According to HSE06+D3, C13H12Cl2N2OZn in P-1 (at 2 GPa) has a calculated E$_{gap}$ of 3.01 eV.